(10-10)-oriented Ni2Si surface in #189, film 11.1 angstroms in thickness
functional: DFT-HSE06
average DOS within approximately ±0.2 eV of the Fermi level: 0.324 states/eV per atom

Sr2MgPt2Sn3 in #8
functional: DFT-r2SCAN
average DOS within approximately ±0.2 eV of the Fermi level: 0.369 states/eV per atom

(001)-oriented TiCoAl surface in #63, film 6.0 angstroms in thickness
functional: optB86b-vdW
average DOS within approximately ±0.2 eV of the Fermi level: 0.913 states/eV per atom

GaAl4N2As3 in #160
functional: r2SCAN+rVV10+SOC
average DOS within approximately ±0.2 eV of the Fermi level: 0.059 states/eV per atom

(11-20)-oriented Co2AgAl surface in #187, film 8.0 angstroms in thickness
functional: r2SCAN+rVV10
average DOS within approximately ±0.2 eV of the Fermi level: 0.578 states/eV per atom
spin polarisation near the Fermi level: -30.87 %
largest atomic spin magnetic moment: 1.879 Bohr magnetons

(100)-oriented Au2AgIn surface in #119, film 8.2 angstroms in thickness
functional: r2SCAN+SOC
remark: doubtful
average DOS within approximately ±0.2 eV of the Fermi level: 0.360 states/eV per atom

(100)-oriented ScMnRuSi2 surface in #119, film 3.9 angstroms in thickness
functional: DFT-HSE06
average DOS within approximately ±0.2 eV of the Fermi level: 0.334 states/eV per atom
spin polarisation near the Fermi level: 42.58 %
largest atomic spin magnetic moment: 4.149 Bohr magnetons

SrMnSi in #129
functional: DFT (LDA)
average DOS within approximately ±0.2 eV of the Fermi level: 0.772 states/eV per atom
spin polarisation near the Fermi level: -12.99 %
largest atomic spin magnetic moment: 1.872 Bohr magnetons